{"compound": "gas-phase dissociation InMe2(Me-amd)⁻ (rearranged) → InMe2⁻ + Me-amd", "system": "Me-amd: N,N'-dimethylacetamidinato", "method": "ωB97M-V//ωB97X-D3(BJ)", "remark": "not checked against measurements; the ion is at best metastable", "dissociation energy D_0 [eV]": 2.05}
{"compound": "amorphous Si3N4 with 4.3×10¹⁴ cm⁻² NH2 and 4.3×10¹⁴ cm⁻² NH", "system": "reaction Ru(tmm)(CO)3 → Ru(tmm)(CO)2* + CO (Ru(tmm)(CO)3 = tricarbonyl(trimethylenemethane)ruthenium) at a full inhibitor layer of hexafluoroacetylacetone (enol) (bound by Hhfac + NH2* → C5HO2F6* + NH3; 1.7 per nm²), less one molecule per cell,, surface cell area 1.16 nm², p = 10 Pa", "method": "transition-state theory on r2SCAN+rVV10", "remark": "not checked against measurements; an unconfirmed saddle; its edge-sharing tetrahedra may be unusually reactive; one patch of a glass that a learned potential made; the slab has a lower form; with estimated vibrations", "k_B T² d ln k/dT for the reaction from the adsorbed state at 250 °C [eV]": 1.84, "log10(ν / s⁻¹) of the reaction out of the adsorbed state at 250 °C": 13.5, "log10 of the forward rate constant from the adsorbed state (s⁻¹) at 250 °C": -4.3, "log k_b (base 10, backward reaction, s⁻¹) at 250 °C": 6.6, "log10 of the reaction probability at 250 °C": -15.4}
{"compound": "Si–Ge bond cleavage in Si(GeH3)(OH)2-GeH3 (a cluster model of SiGe) by HF2⁻ in aqueous solution", "system": "no further explicit waters, etchant at 1 mol/L, associative path", "method": "ωB97M-V/C-PCM//B3LYP-D4", "remark": "this method missed its lab check; with so few waters the separated reactants lie too high, so the etchant seems too reactive", "Gibbs energy change ΔG for forming the prereaction complex from the separated reactants at 25 °C [kJ mol⁻¹]": -4.4, "G_rel of the 1st TS (forming Si–F bond, 25 °C, zero at separated reactants) [kJ mol⁻¹]": 32.4, "ΔG(INT1, adduct) at 25 °C relative to separated reactants [kJ mol⁻¹]": 7.9, "Gibbs free energy of TS2 (Si–Ge bond cleavage) relative to the separated reactants at 25 °C [kJ mol⁻¹]": 10.4, "G(INT2) − G(separated reactants) at 25 °C (bond broken, new group on the center) [kJ mol⁻¹]": 0.0, "Gibbs free energy of TS3 (2 H transfers) relative to the separated reactants at 25 °C [kJ mol⁻¹]": -1.2}
{"compound": "monoclinic ZrO2 (P21/c)", "system": "coherent with the (101) plane of the polar phase at +1% biaxial strain, in its own most stable orientation", "method": "r2SCAN+rVV10", "mass density [g cm⁻³]": 5.981, "effective polar phonon wavenumber [1/cm]": 319}
{"compound": "bond scission in adsorbed CH2CHC yielding CHCHC* + H* on the Si/Ti-terminated (131) plane of the C54 polymorph of TiSi2 (Miller indices for a < b < c)", "method": "harmonic transition-state theory on RPBE//rev-vdW-DF2", "remark": "the barrier may be too low, as DFT didn't follow the whole path", "base-10 logarithm of the forward reaction rate constant in s⁻¹ at 200 °C": 1.3, "base-10 logarithm of the forward reaction rate constant in s⁻¹ at 300 °C": 3.2, "base-10 logarithm of the forward reaction rate constant in s⁻¹ at 400 °C": 4.6, "log10 of the reverse rate constant in s⁻¹ at 300 °C, per site at unit coverages": 6.1}
{"compound": "amorphous SiO2 with 4.1 OH per nm²", "system": "reaction O-H* + SiH2I2 → O-SiHI2* + H2, 1.45 nm² cell, gas at 10 Pa", "method": "transition-state theory on ωB97M-V//r2SCAN+rVV10", "remark": "r2SCAN+rVV10 missed its lab check on sticking probabilities; one patch of a glass that a learned potential made; the slab has a lower form; with estimated vibrations", "log10 of the forward rate constant from the adsorbed state (s⁻¹) at 250 °C": -2.7}
{"compound": "gaseous MoBr4", "system": "name: molybdenum tetrabromide", "method": "ωB97M-V//ωB97X-D3(BJ)", "remark": "the singlet is spin-contaminated, so the true gap is probably about twice this", "E_el(S = 0) − E_el(S = 1) [eV]": 0.32}
{"compound": "wurtzite-structure AlN with 33.3% of its cation sites occupied by In", "system": "(0001) layer under equibiaxial strain of 0%, one Al32In16N48 special quasi-random cell, domain-wall-free polarity inversion through the h-BN-like layered structure", "method": "r2SCAN", "remark": "not checked against measurements", "energy barrier to polarisation reversal, ΔE_b [meV per formula unit]": 519.7, "energy difference between the reversed and initial states at fixed dopant positions [meV per formula unit]": -0.2, "spontaneous polarization P_s (half the switched charge along c) [μC/cm2]": 125.3}
{"compound": "hexagonal MoP", "space_group": "No. 187", "system": "free-standing (0001) slab, 0.48 nm thick,, 3 atomic planes, both outermost planes P, [1-100] transport at 300 K", "method": "r2SCAN", "remark": "not checked against measurements; a lower magnetic state may have been missed", "Sharvin conductance per unit width with E_F shifted by -0.2 eV [G₀/nm]": 8.14, "Sharvin conductance per unit width with E_F shifted by -0.1 eV [G₀/nm]": 7.98, "Sharvin conductance per unit width with E_F shifted by +0.1 eV [G₀/nm]": 8.06, "Sharvin conductance per unit width with E_F shifted by +0.2 eV [G₀/nm]": 8.18}
{"compound": "pristine (100) surface of TiN", "system": "reaction Hthd → thd* + H* (by O-H scission, with the H going to the surface's N; Hthd = 2,2,6,6-tetramethyl-3,5-heptanedione (enol)), A = 1.78 nm² per cell", "method": "r2SCAN+rVV10", "remark": "this method missed its lab check on barriers; a structure isn't fully relaxed; the path was followed in a higher electronic state", "E_a from the adsorbed state [eV]": 1.07, "transition-state energy relative to the separated reactants [eV]": -1.30}
{"compound": "gas-phase reaction ZrH → Zr + H", "method": "r2SCAN-D4//PBE0-D3(BJ)", "remark": "not checked against measurements; spin-orbit coupling is treated only roughly; a ground state's spin is unsure", "bond dissociation energy at 298 K (as an enthalpy) [kJ mol⁻¹]": 284.4}
{"compound": "third transition state for Si–N bond breaking in silicon nitride wet etching by aqueous H2SO4 (cluster model Si(NH2)2(OH)-NHSiH3)", "system": "3 further explicit waters, etchant at 1 mol/L, its parts already together, associative path; at this point: Si-O breaks and H transfer", "method": "B3LYP-D4/C-PCM", "Si–N(leaving group) distance [Å]": 1.747, "absolute value of the imaginary frequency [1/cm]": 492}
{"compound": "bare (0001) face of cobalt", "system": "isopropoxodimethylaluminium adsorbed, A = 0.84 nm² per cell", "method": "rev-vdW-DF2//r2SCAN+rVV10", "remark": "this method missed its lab check on desorption", "molecular ΔE_ads (negative for binding) [eV]": -1.55}
{"compound": "2×1-reconstructed Si(001), otherwise Br-terminated", "system": "reaction SiH3CH3(g) → SiH2CH3* + H* (dissociative adsorption) at the two atoms of one dimer (bare Si and bare Si), A = 2.36 nm² per surface cell", "method": "transition-state theory on RPBE//r2SCAN+rVV10", "remark": "r2SCAN+rVV10 missed its lab check on barriers", "log10 of the gas-surface reaction rate in s⁻¹ per free site at a reactant gas pressure of 1 Torr and 400 °C": -1.3, "log10 of the gas-surface reaction rate in s⁻¹ per free site at a reactant gas pressure of 1 Torr and 600 °C": -0.6, "log10 of the gas-surface reaction rate in s⁻¹ per free site at a reactant gas pressure of 1 Torr and 800 °C": -0.1, "log10 of the gas-surface reaction rate in s⁻¹ per free site at a reactant gas pressure of 1 Torr and 1000 °C": 0.2}
{"compound": "loss of one O atom from adsorbed MoO2Br2 to the Mo(321) surface, leaving MoOBr2* and O*", "method": "harmonic transition-state theory on RPBE//rev-vdW-DF2", "remark": "a pose with a barely broken bond is lower; it probably has a faster way to split; further bonds break past the saddle", "log10 of the reverse rate constant in s⁻¹ at 300 °C, per site at unit coverages": 8.5}
{"compound": "antipolar Pbca ZrO2 co-doped with 6.25% Gd and 3.12% Si on the cation sublattice and charge-compensated by 1.56% vacancies on the O sublattice", "system": "cell and ions relaxed to zero stress, single Zr29Gd2SiO63 SQS cell", "method": "r2SCAN+rVV10", "remark": "not checked against measurements", "pseudocubic short-axis length [Å]": 5.060, "intermediate edge length of the pseudocubic cell [Å]": 5.112, "longest pseudocubic axis [Å]": 5.260}
{"compound": "tetragonal Ta2OsB2", "space_group": "No. 128", "system": "at the r2SCAN equilibrium geometry", "method": "r2SCAN + Boltzmann transport with a constant mean free path", "remark": "this method missed its lab check; the mean Hall coefficient's sign depends on the scattering that is assumed; the bands' parts of the mean Hall coefficient nearly cancel, so unequal scattering could change even its sign", "ordinary R_H at 295 K (H ∥ a, low-field limit, negative if electron-like) [×10⁻¹⁰ m³/C]": 4.51, "initial slope dρ_H/dB of the ordinary Hall resistivity at 295 K for B ∥ c (negative if electron-like) [×10⁻¹⁰ m³/C]": -5.86, "direction-averaged ordinary low-field Hall coefficient R_H at 295 K (negative for electrons) [×10⁻¹⁰ m³/C]": 1.05}
{"compound": "non-crystalline In-Ga oxide of metal composition In:Ga = 2:1", "system": "O atom (bonded to 1 In and 3 Ga; 3.50 Å from the defect) at interstitial H (charge -1; as a hydroxyl; nearest metals Ga at 2.4 Å, In at 2.6 Å, In at 2.6 Å, Ga at 2.8 Å and In at 2.9 Å)", "method": "r2SCAN", "remark": "such values missed their lab check; a learned potential made the glass; metals trap two of the electrons, and in HSE06 such forms are almost never as stable as charge +1; the sign means little, as η is near 1", "¹⁷O quadrupolar coupling constant C_Q [MHz]": -1.89, "quadrupole asymmetry parameter η": 0.93}
{"compound": "gas-phase dissociative ionization e⁻ + Si(GeH3)(OMe)3 → Si(GeH3)(OMe)2⁺ + OCH3 + 2 e⁻", "method": "ωB97M-V//ωB97X-D3(BJ)", "remark": "not checked against measurements", "thermodynamic threshold energy at 0 K [eV]": 10.91}
{"compound": "the gas-phase oxidative addition Mo(CO)5 + H2O → MoH(OH)(CO)5", "method": "r2SCAN-D4//ωB97X-D3(BJ)", "remark": "the same calculation in ωB97M-V missed its lab check on activation energies", "Δ‡H at 298 K (singlet PES, referenced to separated reactants) [kJ mol⁻¹]": 94.2}
{"compound": "polar o-ZrO2 co-doped on the cation sublattice with In (3.12%) and Ta (3.12%)", "system": "cell and ions relaxed to zero stress, single Zr30InTaO64 SQS cell", "method": "HSE06 on r2SCAN+rVV10 geometries", "remark": "not checked against measurements", "calculated electronic band gap (counting any defect levels) [eV]": 5.25}
{"compound": "gas-phase dissociative ionization e⁻ + SnEt3 → SnEt2 + C2H5⁺ + 2 e⁻", "method": "B2GP-PLYP-D3(BJ)//ωB97X-D3(BJ)", "remark": "not checked against measurements", "thermodynamic threshold energy at 0 K [eV]": 9.56}
{"compound": "CH4 precursor or reactant on a fluorinated hexagonal wurtzite ZnO(10-10) surface with 11.9 fluorine atoms per nm²", "system": "adsorbed without dissociation, 0.75/nm²", "method": "HSE06-D3//r2SCAN+rVV10", "remark": "not checked against measurements; the surface is metastable, as it has a lower form", "ΔE_ads (negative means binding) [eV]": -0.19}
{"compound": "amorphous multicomponent oxide with In, Ga and Zn cations in a mole ratio of 1:1:2", "system": "Zn atom (neighbours O at 1.93, 1.94, 1.97 and 2.07 Å; nearest metal Zn at 2.87 Å; 2.25 Å from the defect) at interstitial H (charge +1; as a hydroxyl; nearest metals Zn at 2.2 Å, Zn at 2.5 Å, Zn at 2.5 Å, In at 2.7 Å and Zn at 3.1 Å)", "method": "HSE06 on r2SCAN geometries", "remark": "such values missed their lab check; a learned potential made the glass", "C_Q (e²qQ/h) of ⁶⁷Zn [MHz]": 15.1, "quadrupole asymmetry parameter η": 0.67}